Calculated properties

Compound  Space group  System  Functional  Result
Na$_3$LaO$_3$  No. 221  temperature: 300, carriers: electrons, doping: 19  DFT (r2SCAN)  thermoelectric power factor (PF) anisotropy ratio, best/worst axis, with electron doping optimised for the best axis (AMSET, T = 300 K) 1.0; peak n-type ZT at 300 K with an assumed lattice thermal conductivity 0.08; electron deformation potential 1.1 eV; high-frequency dielectric constant used as input to AMSET 3.4; static dielectric constant ε$_s$ (AMSET input) 12.2
CuZn2AlS4  I-42m  temperature: 300, carriers: electrons, doping: 19  DFT (r2SCAN)  thermoelectric power factor (PF) anisotropy ratio, best/worst axis, with electron doping optimised for the best axis (AMSET, T = 300 K) 1.0; peak n-type ZT at 300 K with an assumed lattice thermal conductivity 0.14; electron deformation potential 6.8 eV; high-frequency dielectric constant used as input to AMSET 5.7
NaNdO2  I41/amd  temperature: 300, carriers: electrons, doping: 19  DFT (r2SCAN)  thermoelectric power factor (PF) anisotropy ratio, best/worst axis, with electron doping optimised for the best axis (AMSET, T = 300 K) 1.3; peak n-type ZT at 300 K with an assumed lattice thermal conductivity 0.08; electron deformation potential 3.0 eV; high-frequency dielectric constant used as input to AMSET 3.7; static dielectric constant ε$_s$ (AMSET input) 18.7; effective polar optical phonon energy 57 meV